DFT results

According to DFT (r2SCAN), BaNbO3 [P6_3/mmc, No. 194] has a D_calc of 6.35 g/cm3 and a cohesion energy of 6.44 eV atom⁻¹.
At the DFT (r2SCAN) level, YBiF6 [Amm2, No. 38] shows a D_calc of 6.72 g/cm3, a decomposition energy (negative if stable) of 30 meV atom⁻¹ and a cohesion energy of 4.98 eV atom⁻¹.
At the DFT-PBE level, CaCo2Ge2 [I4/mmm, No. 139] shows a D_calc of 6.16 g/cm3, a decomposition energy (negative if stable) of -52 meV atom⁻¹, a cohesion energy of 4.35 eV atom⁻¹ and a DOS at the Fermi level of 0.42 per eV per atom.
According to r²SCAN+rVV10, Cs2RbCoCl6 [Fm-3m, No. 225] has a D_calc of 3.50 g/cm3, a decomposition energy (negative if stable) of 19 meV atom⁻¹ and a cohesion energy of 3.33 eV atom⁻¹.
At the DFT (r2SCAN) level, NaNiSe [P4/nmm] (no spin) shows a D_calc of 5.05 g/cm3, a cohesion energy of 3.31 eV atom⁻¹ and a DOS at the Fermi level of 1.068 per eV per atom.
According to DFT (r2SCAN), ZrGeSi [Cmcm] has a D_calc of 6.06 g/cm3, a decomposition energy (negative if stable) of 9 meV atom⁻¹ and a DOS at the Fermi level of 0.20 per eV per atom.
According to r²SCAN+D4, AlAsO3 [P-31m, No. 162] has a D_calc of 3.22 g/cm3 and a decomposition energy (negative if stable) of 22 meV atom⁻¹.
At the r²SCAN+rVV10 level, PdCl3 [Immm, No. 71] shows a D_calc of 4.10 g/cm3, a cohesion energy of 2.72 eV atom⁻¹ and a DOS at the Fermi level of 0.38 per eV per atom.